## Cr2In4Se7S [No. 8]
PET-OMat-S (machine-learned potential) results
ΔHf: -0.5 eV/atom

## Mg3V2O8 [No. 64], arsenic dopant on a magnesium site (As_Mg) (site 1 of 2), on 1 of 6 sublattice sites
DFT-PBEsol results
total spin moment per cell: 1 Bohr magnetons
largest atomic spin magnetic moment: 0.319 Bohr magnetons

## (110)-oriented Ba3Au surface [No. 63], 8.4 Å thin film
DFT (r2SCAN) results
γ_surf: 0.4 J/m²

## InAl3As3Sb [No. 156]
GW (G0W0 from r2SCAN) results
computed maximum bandgap in the neighbourhood of the Fermi energy: 1.296 eV
computed energy gap between occupied and unoccupied states: 1.296 eV

## FeAlGe [No. 131], cobalt dopant on an iron site (Co_Fe), on 1 of 8 sublattice sites
DFT-PBEsol results
N(E) within ~0.4 eV of EF: 0.668 states/eV per atom

## RhCo2NiAl4 [No. 166], lead dopant on an aluminum site (Pb_Al) (8-fold site), 6.25% Pb-doped
vdW-DF2 results
N(E) within ~0.4 eV of EF: 0.495 states/eV per atom
spin polarisation of the electronic states near the Fermi level: -3.09 %
total spin moment per cell: 5.629 Bohr magnetons
largest atomic spin magnetic moment: 0.580 Bohr magnetons

## ScSb5Se3Te6 [No. 1], neutral tellurium on the antimony site (Te_Sb) (site 2 of 5), 30-atom cell, μi = μi(pure element)
mBEEF results
remark: doubtful: it includes the strain energy of another functional's geometry
E_form: 1.0 eV

## Ti2W3N5 [No. 187]
DFT (LDA) results
N(E) within ~0.4 eV of EF: 0.323 states/eV per atom

## (010)-oriented Ag2HgSiSe3Te surface [No. 8], 12.5 Å thin film
DFT (r2SCAN) results
E_vac − E_VBM: 5.8 eV

## Co4Pd [P-3m1], (10-11) surface, 8.8 Å film
DFT (r2SCAN) results
computed band-gap energy: 0.0 eV

## Mg3Ir2Ag, (110) film, about 11 Å thick (on the ordered crystal's own axes), with Cu for the outermost Ag
DFT (r2SCAN) results
workfunction: 4.3 eV

## TaIrCo4 [No. 216]
hybrid DFT (HSE06) results
largest atomic spin magnetic moment: 2.163 Bohr magnetons

## TiBi4 [C2/c]
r2SCAN-L results
N(E) within ~0.4 eV of EF: 0.666 states/eV per atom

## In8PAs6Sb [Fmm2], neutral Sb-on-As antisite (site 2 of 2), 32-atom cell, from the pure elements
hybrid DFT (HSE06) results
remark: doubtful: it includes the strain energy of another functional's geometry
E_form: 0.4 eV

## Ca2ZnNAs [No. 11]
WC results
computed minimum direct band gap: 0.801 eV

## Ba3LaTi4O12 [P4/mmm], Hf substituting for Ba (site 2 of 3), 1 in 6
OFR2 results
N(E) within ~0.4 eV of EF: 0.342 states/eV per atom

## (11-20)-oriented SrPb2Te3 surface [No. 164], 9.2 Å thin film
sX-LDA results
computed minimum direct band gap: 1.913 eV

## LiCrSe2 [No. 166]
DFT-PBEsol results
lowest q = 0 optical phonon frequency ν_opt (minus sign if imaginary): 145.6 cm^-1

## Ta3W2Fe [No. 123], neutral iron vacancy (V_Fe), 24-atom cell, μi = μi(pure element)
DFT-PBEsol results
E_form: 2.3 eV

## SnGeTe3S [No. 1]
PET-MAD-S 1.6+D3(BJ) (machine-learned potential) results
volume: 33 Å^3/atom

## V2Ru3 [No. 139], manganese dopant on a vanadium site (Mn_V), on 1 of 10 sublattice sites
r2SCAN+rVV10 results
substitutional energy: 0.3 eV

## YScTa2Ir4Sb2P2 [No. 6]
TPSS results
remark: doubtful: it includes the strain energy of another functional's geometry
mixing enthalpy with respect to Pm YScTa2Ir4Sb4 and Pm YScTa2Ir4P4: 35.10 meV per atom

## CaLa2Te3 [No. 164]
v2-sregTM results
N(E) within ~0.4 eV of EF: 0.477 states/eV per atom

## Sn2GeSe3 [P3m1], (11-20) surface, 8.2 Å film
DFT (r2SCAN) results
γ_surf: 0.2 J/m²

## La3In4Ge [No. 140], neutral indium on the lanthanum site (In_La) (10-fold site), 32-atom cell, μi = μi(pure element)
DFT-PBEsol results
E_form: 2.5 eV

## YNbAsO [P4/nmm], (100) surface, 7.9 Å film
DFT (r2SCAN) results
average nearest-neighbor distance: 2.378 Å
geometric slab thickness excluding atomic radii: 6.176 Å
minimum distance between any two atoms: 2.126 Å

## Hf6C5 [No. 166], neutral carbon vacancy (V_C) (3-fold site), 33-atom supercell, C-rich conditions
DFT (r2SCAN) results
E_form: 2.8 eV

## Nb5Cu [No. 123]
hybrid DFT (HSE06) results
N(E) within ~0.2 eV of EF: 0.807 states/eV per atom

## (10-11)-oriented La6NbO12 surface [No. 148], 13.2 Å thin film
DFT (r2SCAN) results
N(E) within ~0.2 eV of EF: 0.456 states/eV per atom

## Y3In3SeS5 [No. 8]
DFT (r2SCAN) results
remark: doubtful: this method may have relaxed the cell to another structure than the given one
electron effective mass: 0.45 mₑ

## (100)-oriented LaY4P5 surface [No. 71], 8.0 Å thin film
DFT (LDA) results
N(E) within ~0.2 eV of EF: 0.134 states/eV per atom

## GeGaSbSe [No. 156], 2D sheet, 1 layer thick
r2SCAN+D3(BJ) results
harmonic mean of the directional hole effective masses: 0.135 mₑ